Calculated properties

Na2AuSb in Cmcm by r2SCAN -> formation energy from the elements -0.55 eV/atom
S₄As₂F₁₂ in P-1, #2 by r2SCAN+D4 -> formation energy from the elements -1.78 eV/atom
Cu2HfTe3 in C2/m by r2SCAN -> formation energy from the elements -0.56 eV/atom
Ba2Mn3CdAs4 in C222 by r2SCAN -> formation energy from the elements -0.91 eV/atom
ReTm in Pm-3m, #221 by r2SCAN -> formation energy from the elements 0.43 eV/atom
BiLaO₂Te in Pnma, #62 by r2SCAN -> formation energy from the elements -2.13 eV/atom
Eu2Mn2S3I2 in P-3m1 by PBE -> formation energy from the elements -1.15 eV/atom
Cr₂(CN₂)₃ (chromium carbodiimide) in C2/m, #12 by PBE -> formation energy from the elements -0.04 eV/atom